First-principles data

- clean Ru(0001) vs. SiOCH modelled as methylated a-SiO2 with 2.8 Si-CH3/nm² and 1.4 OH/nm², initial uptake of (1,3-cyclohexadiene)(p-cymene)ruthenium after the inhibitor (dimethylamino)trimethylsilane (100 Pa; a layer with a one-molecule gap in each cell wherever it stays, which leaves SiOCH with none), at 10 Pa precursor: transition-state theory on r2SCAN+rVV10 (no better than guessing on published processes) (remark: this method missed its lab check on sticking probabilities; first steps on ideal surfaces, not a film's selectivity; one patch of a glass that a learned potential made; the limits are for a further step that takes 1 s or no time; the slab may have a lower form; this approach missed its lab check on selectivity; uptake on Ru(0001) may be too high; uptake on SiOCH may be too low) lower limit of the common logarithm of the Ru(0001)-to-SiOCH uptake-rate ratio at 150 °C 8.4, lower limit of the common logarithm of the Ru(0001)-to-SiOCH uptake-rate ratio at 250 °C 8.2, lower limit of the common logarithm of the Ru(0001)-to-SiOCH uptake-rate ratio at 350 °C 3.7, upper limit of log10 of the uptake rate on Ru(0001) over that on SiOCH at 150 °C 13.7, upper limit of log10 of the uptake rate on Ru(0001) over that on SiOCH at 250 °C 15.0, upper limit of log10 of the uptake rate on Ru(0001) over that on SiOCH at 350 °C 15.8